Calculated properties

Task: estimate the r2SCAN meta-GGA result for SrAuZnSn2 (space group I-4m2).
Answer: field gradient Vzz (Sr) 0.67 ×10²¹ V/m², field gradient's asymmetry (Sr) 0.00, quadrupole coupling size (Sr) 4.98 MHz, highest NQR line (Sr) 0.830 MHz, field gradient Vzz (Zn) -3.27 ×10²¹ V/m² and field gradient's asymmetry (Zn) 0.00

Q: What does r2SCAN meta-GGA give for RaGeTeO6 (space group P-6c2)?
A: The field gradient Vzz (Te) is 2.17 ×10²¹ V/m², the field gradient's asymmetry (Te) is 0.00, the field gradient Vzz (O) is 10.2 ×10²¹ V/m², the field gradient's asymmetry (O) is 0.78, the quadrupole coupling size (O) is 6.30 MHz and the highest NQR line (O) is 1.73 MHz.

Q: What does r2SCAN meta-GGA give for PbCr5S8 (space group C2/m)?
A: The field gradient Vzz (Pb) is -76.1 ×10²¹ V/m² and the field gradient's asymmetry (Pb) is 0.32.

Q: What does r2SCAN meta-GGA give for LaPtAlGe2 (space group I4mm)?
A: The field gradient Vzz (La) is 4.03 ×10²¹ V/m², the field gradient's asymmetry (La) is 0.00, the quadrupole coupling size (La) is 20.1 MHz, the highest NQR line (La) is 4.30 MHz, the field gradient Vzz (Al) is -2.52 ×10²¹ V/m² and the field gradient's asymmetry (Al) is 0.00.

Task: estimate the r2SCAN meta-GGA result for Zn2AlO2N (space group Cmc21).
Answer: field gradient Vzz (Zn) -5.98 ×10²¹ V/m², field gradient's asymmetry (Zn) 0.30, quadrupole coupling size (Zn) 17.6 MHz, highest NQR line (Zn) 5.20 MHz, field gradient Vzz (Al) -2.05 ×10²¹ V/m² and field gradient's asymmetry (Al) 0.73

Task: estimate the r²SCAN+U result for NaMgMoF6 (space group P-31c).
Answer: field gradient Vzz (F) 6.74 ×10²¹ V/m² and field gradient's asymmetry (F) 0.76

Task: estimate the r2SCAN meta-GGA result for Zr10Ga6C (space group P-31m).
Answer: field gradient Vzz (Ga) 5.69 ×10²¹ V/m², field gradient's asymmetry (Ga) 0.13, quadrupole coupling size (Ga) 23.5 MHz, highest NQR line (Ga) 11.8 MHz, field gradient Vzz (C) -0.32 ×10²¹ V/m² and field gradient's asymmetry (C) 0.00

Task: estimate the r2SCAN meta-GGA result for WCoRu (space group Ima2).
Answer: field gradient Vzz (Ru) 5.12 ×10²¹ V/m², field gradient's asymmetry (Ru) 0.55, quadrupole coupling size (Ru) 56.9 MHz and highest NQR line (Ru) 16.2 MHz

Task: estimate the r2SCAN meta-GGA result for La3TiP5 (space group P63/mcm).
Answer: field gradient Vzz (La) -8.19 ×10²¹ V/m², field gradient's asymmetry (La) 0.70, quadrupole coupling size (La) 40.8 MHz, highest NQR line (La) 8.29 MHz, field gradient Vzz (Ti) -2.72 ×10²¹ V/m² and field gradient's asymmetry (Ti) 0.00

Q: What does r²SCAN+U give for BaSrFeO4 (space group Cmcm)?
A: The field gradient Vzz (Ba) is 1.50 ×10²¹ V/m², the field gradient's asymmetry (Ba) is 0.82, the quadrupole coupling size (Ba) is 8.55 MHz, the highest NQR line (Ba) is 4.73 MHz, the field gradient Vzz (Sr) is -0.82 ×10²¹ V/m² and the field gradient's asymmetry (Sr) is 0.95.

Task: estimate the r2SCAN meta-GGA result for CaMgNiGe2 (space group I-4m2).
Answer: field gradient Vzz (Ca) 0.49 ×10²¹ V/m², field gradient's asymmetry (Ca) 0.00, quadrupole coupling size (Ca) 0.479 MHz, highest NQR line (Ca) 0.103 MHz, field gradient Vzz (Mg) -0.20 ×10²¹ V/m² and field gradient's asymmetry (Mg) 0.00

Task: estimate the r2SCAN meta-GGA result for Ca2YRuO6 (space group P21/c).
Answer: field gradient Vzz (Ru) -1.48 ×10²¹ V/m², field gradient's asymmetry (Ru) 0.70, quadrupole coupling size (Ru) 16.4 MHz and highest NQR line (Ru) 4.56 MHz

Q: What does r2SCAN meta-GGA give for Y4Ir (space group I4/m)?
A: The field gradient Vzz (Y) is 4.32 ×10²¹ V/m² and the field gradient's asymmetry (Y) is 0.45.

Task: estimate the r²SCAN+rVV10 result for C15H17NO2S (space group P-1).
Answer: field gradient Vzz (N) -9.50 ×10²¹ V/m², field gradient's asymmetry (N) 0.35, quadrupole coupling size (N) 4.70 MHz, highest NQR line (N) 3.94 MHz, field gradient Vzz (S) 3.72 ×10²¹ V/m² and field gradient's asymmetry (S) 0.34

Q: What does r2SCAN meta-GGA give for Mg8CuAu2 (space group C2/m)?
A: The field gradient Vzz (Cu) is 1.62 ×10²¹ V/m², the field gradient's asymmetry (Cu) is 0.72, the quadrupole coupling size (Cu) is 8.62 MHz and the highest NQR line (Cu) is 4.67 MHz.

Q: What does r2SCAN meta-GGA give for ordered Hf0.5Zr0.5Ag3 (space group Pmm2)?
A: The field gradient Vzz (Hf) is 7.95 ×10²¹ V/m², the field gradient's asymmetry (Hf) is 0.73, the quadrupole coupling size (Hf) is 648 MHz, the highest NQR line (Hf) is 131 MHz, the field gradient Vzz (Zr) is 3.69 ×10²¹ V/m² and the field gradient's asymmetry (Zr) is 0.69.